monoclinic Mg2Nb2O7(010) (C2/m) (4.4 Å film) was studied in hybrid DFT (HSE06), where its calculated band gap equals 5.29 eV.
WMoIrRh (Pmmm) was studied in HSEsol, where its density of states within about 0.4 eV of the Fermi level equals 0.387 states/eV per atom.
tetragonal Co4Zn(110) (I4/m) (11.8 Å film) was studied in EV93, where its magnetic moment equals 1.31 μB/atom.
The (110) surface of TiTaWRu (P4mm) (13.3 Å film) was studied in r2SCAN+rVV10, where its surface energy equals 3.31 J/m2.
A silver atom occupying a tellurium lattice site (Ag_Te) (6-fold site) in rhombohedral O9Te4 (R-3) (1 in 8) was studied in DFT-LDA (remark: doubtful: the moment doesn't fit the electron count, so bands are partly filled on this k-mesh), where its calculated widest gap near the Fermi level equals 1.405 eV and its calculated gap between filled and empty levels equals 0.000 eV.
A neutral calcium interstitial (Ca_i) in orthorhombic Ag4CaP2 (Cmmm) (35-atom cell) was studied in hybrid DFT (HSE06), where its density of states within about 0.4 eV of the Fermi level equals 0.176 states/eV per atom.
Sn2SeSO10 (C2) was studied in WC, where its volume equals 13.9 Å³/atom.
The (0001) surface of Pd2TeSe6 (P-31m) (4.8 Å film) was studied in HISS, where its calculated smallest direct gap equals 1.040 eV.
Within DFT-LDA, orthorhombic Ca2SnTe3(010) (Immm) (9.5 Å film) is found to have an ionization potential of 4.92 eV.
Within DFT (r2SCAN), Cu3Au-type Ni3Pt(111) (6.2 Å film) is found to have a work function of 4.86 eV.
Within hybrid DFT (HSE06), tetragonal Gd2O2Te (I4/mmm) is found to have a magnetic moment of 2.80 μB/atom.
Within BEEF-vdW, a neutral barium-on-strontium antisite (Ba_Sr) in tetragonal Ag2Ba2Sr (P4/mbm) (30-atom cell, from the pure elements) (remark: doubtful: it includes the strain energy of another functional's geometry) is found to have a formation energy of 0.09 eV.